rhombohedral Lu2O3 (R-3c, no. 167) by HSE06 -> calculated maximum bandgap in the neighbourhood of the Fermi energy 5.862 eV, calculated HOMO-LUMO gap 5.862 eV [expt.: Lu2O3 (Ia-3): band gap = 5.5 eV]
tetragonal CoPt2(110) slab (I4/mmm, no. 139), 9.6 Å film by PBEsol+DMFT -> calculated energy gap 0.0 eV
orthorhombic Sr3AsBi(100) slab (Pmmn, no. 59), 4.8 Å film by r2SCAN+SOC -> electron affinity χ 2.6 eV
tetragonal RhPt3(110) slab (P4/mmm, no. 123), 7.8 Å film by r²SCAN (remark: doubtful) -> mean density of states in a window of roughly ±0.2 eV centred on EF 1.696 states/eV per atom